DFT results

According to r²SCAN, orthorhombic CuIrMg (space group Imma) has a color coordinate L* of 79, an a* coordinate in CIELAB color space of 1, a yellowness (b*) of 0.00 and a C*$_{ab}$ of 1.

At the r²SCAN level, orthorhombic NiV$_2$ (space group Fmmm) shows a color coordinate L* of 81, an a* coordinate in CIELAB color space of 2, a yellowness (b*) of 5 and a C*$_{ab}$ of 5.

At the r²SCAN level, tetragonal Al$_2$Ga$_2$Mg (space group I4/mmm) shows a color coordinate L* of 86, an a* coordinate in CIELAB color space of -6, a yellowness (b*) of -5 and a C*$_{ab}$ of 8.

According to r²SCAN, monoclinic ZnCu$_2$Ni (space group C2/m) has a color coordinate L* of 82, an a* coordinate in CIELAB color space of 0.00, a yellowness (b*) of 4 and a C*$_{ab}$ of 4.

According to r²SCAN, tetragonal Pd$_2$SrGe$_2$ (space group I4/mmm) has a color coordinate L* of 75, an a* coordinate in CIELAB color space of 5, a yellowness (b*) of 17 and a C*$_{ab}$ of 18.

At the r²SCAN level, trigonal Zr$_{10}$GeBi$_6$ (space group P-31m) shows a color coordinate L* of 75, an a* coordinate in CIELAB color space of 1, a yellowness (b*) of 4 and a C*$_{ab}$ of 4.

At the r²SCAN level, orthorhombic Au$_2$PtMg$_6$ (space group Immm) shows a color coordinate L* of 90, an a* coordinate in CIELAB color space of 2, a yellowness (b*) of -2 and a C*$_{ab}$ of 2.

According to r²SCAN, tetragonal Au$_2$NiMg (space group P4/mmm) has a color coordinate L* of 82, an a* coordinate in CIELAB color space of -2, a yellowness (b*) of 1 and a C*$_{ab}$ of 2.

According to r²SCAN, orthorhombic Ir$_3$Ni$_3$Ti$_2$ (space group Pmmm) has a color coordinate L* of 84, an a* coordinate in CIELAB color space of -1, a yellowness (b*) of 0.00 and a C*$_{ab}$ of 1.

According to r²SCAN, monoclinic Ag$_2$PtMg$_8$ (space group C2/m) has a color coordinate L* of 90, an a* coordinate in CIELAB color space of -3, a yellowness (b*) of 3 and a C*$_{ab}$ of 4.

At the r²SCAN level, YPd2Zn3 (space group P6/mmm) shows a color coordinate L* of 83, an a* coordinate in CIELAB color space of 1, a yellowness (b*) of 23 and a C*$_{ab}$ of 23.

According to r²SCAN, tetragonal Ga$_2$Ag$_2$Sr (space group P4/nmm) has a color coordinate L* of 89, an a* coordinate in CIELAB color space of -2, a yellowness (b*) of 5 and a C*$_{ab}$ of 6.

According to r²SCAN, orthorhombic SnIrY$_3$ (space group Cmcm) has a color coordinate L* of 76, an a* coordinate in CIELAB color space of -2, a yellowness (b*) of 7 and a C*$_{ab}$ of 7.

According to r²SCAN, tetragonal NiV$_2$Ti$_2$ (space group I4/mmm) has a color coordinate L* of 79, an a* coordinate in CIELAB color space of 2, a yellowness (b*) of 5 and a C*$_{ab}$ of 5.

According to r²SCAN, monoclinic Au$_2$Pt$_5$La$_5$ (space group C2/m) has a color coordinate L* of 71, an a* coordinate in CIELAB color space of 2, a yellowness (b*) of -1 and a C*$_{ab}$ of 2.

At the r²SCAN level, V4GeC2 (space group Cmcm) shows a color coordinate L* of 77, an a* coordinate in CIELAB color space of 1, a yellowness (b*) of 5 and a C*$_{ab}$ of 6.